| Compound | Space group | Functional | Remark | ΔEf [eV atom⁻¹] |
|---|---|---|---|---|
| Mg3S2Se | Cm | vdW-DF2 | - | -1.7 |
| In4GaBSb6 | Cm | LDA | - | 0.1 |
| InSbSe4 | Cmmm | PBE+D3(BJ) | doubtful: it includes the strain energy of another functional's geometry | 0.0 |
| NbSi3C4 | P3m1 | MACE-MPA-0 (machine-learned potential) | - | -0.2 |
| ordered PbS0.25Se0.75 | Pmmm | PBEsol | doubtful: it includes the strain energy of another functional's geometry | -0.5 |
| ordered Mg0.2Hg0.8S0.2Se0.8 | Imm2 | PBE+D3(BJ) | doubtful: the cell isn't fully relaxed | -0.4 |
| PbSiCSn | P3m1 | optB86b-vdW | doubtful: it includes the strain energy of another functional's geometry | 0.4 |
| ordered W0.5Mo0.5O3 | P4mm | LDA | - | -2.4 |
| BiSbTe3 | Cm | LDA | doubtful: it includes the strain energy of another functional's geometry | -0.1 |
| Ga6P2NAs3 | P31m | revPBE | doubtful: it includes the strain energy of another functional's geometry | -0.3 |
| B3Al2P3As2 | Imm2 | PET-MAD-S 1.6 (machine-learned potential) | - | -0.2 |
| CuZnO2 | P3m1 | rVV10 | doubtful: it includes the strain energy of another functional's geometry | -1.1 |